Crystal & Functional & Remark & Result \\
\hline
amorphous Al44Ta39Hf17 oxide & r²SCAN with HSE06's shift & a learned potential made the glass & theoretical optical gap E_opt from Tauc extrapolation 4.86 eV; n (λ = 633 nm) 1.946 \\
a-As22Ge14Se64 & r²SCAN with HSE06's shift & a learned potential made the glass; this method failed a lab check: Tauc gap, between like materials & theoretical optical gap E_opt from Tauc extrapolation 1.66 eV \\
amorphous As₀.₁₃Sb₀.₁₇Te₀.₇ & r²SCAN with HSE06's shift & a learned potential made the glass; this method failed a lab check: Tauc gap, between like materials & theoretical optical gap E_opt from Tauc extrapolation 0.584 eV \\
amorphous Al₀.₅₇Zn₀.₁₉Na₀.₁₄Si₀.₁O₁.₃₂ & r²SCAN with HSE06's shift & a learned potential made the glass & theoretical optical gap E_opt from Tauc extrapolation 4.61 eV; n (λ = 633 nm) 1.655 \\
amorphous silicon calcium oxynitride (Ca/(Si+Ca) = 0.29, N/(N+O) = 0.18) & r²SCAN with HSE06's shift & a learned potential made the glass & theoretical optical gap E_opt from Tauc extrapolation 5.27 eV; n (λ = 633 nm) 1.652 \\
amorphous Ge₀.₄As₀.₂P₀.₀₉Te₀.₃₁ & r²SCAN with HSE06's shift & a learned potential made the glass; this method failed a lab check: Tauc gap, between like materials & theoretical optical gap E_opt from Tauc extrapolation 0.491 eV \\
amorphous Ge₀.₂₄Sb₀.₃₅Se₀.₄₁ & r²SCAN with HSE06's shift & a learned potential made the glass; this method failed a lab check: Tauc gap, between like materials & theoretical optical gap E_opt from Tauc extrapolation 0.617 eV \\
amorphous Hf₀.₅₃Sc₀.₄₇O₁.₇₇ & r²SCAN with HSE06's shift & a learned potential made the glass & theoretical optical gap E_opt from Tauc extrapolation 5.43 eV; n (λ = 633 nm) 2.086 \\
amorphous Ag₀.₂₄As₀.₂₅Se₀.₅₁ & r²SCAN with HSE06's shift & a learned potential made the glass; this method failed a lab check: Tauc gap, between like materials & theoretical optical gap E_opt from Tauc extrapolation 0.998 eV \\
amorphous aluminum hafnium oxynitride (Hf/(Al+Hf) = 0.38, N/(N+O) = 0.19) & r²SCAN with HSE06's shift & a learned potential made the glass & theoretical optical gap E_opt from Tauc extrapolation 4.41 eV; n (λ = 633 nm) 1.969 \\
amorphous Ta60Ti40 oxide & r²SCAN with HSE06's shift & a learned potential made the glass & theoretical optical gap E_opt from Tauc extrapolation 4.28 eV; n (λ = 633 nm) 2.225 \\
amorphous Sb40Ge7Te53 & r²SCAN with HSE06's shift & a learned potential made the glass; this method failed a lab check: Tauc gap, between like materials & theoretical optical gap E_opt from Tauc extrapolation 0.633 eV \\
amorphous Ge₀.₂₄As₀.₄₁Te₀.₂₇Se₀.₀₈ & r²SCAN with HSE06's shift & a learned potential made the glass; this method failed a lab check: Tauc gap, between like materials & theoretical optical gap E_opt from Tauc extrapolation 0.705 eV \\
amorphous ZrHfOx (Zr:Hf = 65:35) & r²SCAN with HSE06's shift & a learned potential made the glass & theoretical optical gap E_opt from Tauc extrapolation 5.10 eV; n (λ = 633 nm) 2.165 \\
amorphous As₀.₂₉Sb₀.₃₁Se₀.₁S₀.₃ & r²SCAN with HSE06's shift & a learned potential made the glass; this method failed a lab check: Tauc gap, between like materials & theoretical optical gap E_opt from Tauc extrapolation 1.10 eV \\
amorphous Ge41As26Se20S13 & r²SCAN with HSE06's shift & a learned potential made the glass; this method failed a lab check: Tauc gap, between like materials & theoretical optical gap E_opt from Tauc extrapolation 0.828 eV \\